Calculated properties

When a free-standing (101) film of 6 cation layers cut from anatase (I41/amd) TiO2 (2×1 cell, bare, doped with 2 Nd for Ti and 1 O vacancy per 39 Å² cell, dopants in the second cation layer) is calculated with LDA on r²SCAN+rVV10 geometries (remark: not checked against measurements; includes a move of the O vacancy to the surface), the solution energy (taking up hexagonal Nd2O3 and giving off rutile TiO2) is 0.733 eV per Nd and the ΔE<sub>vac</sub>(doped) − ΔE<sub>vac</sub>(undoped) with ΔE<sub>vac</sub> taken as dopant-side face minus far face is -0.23 eV.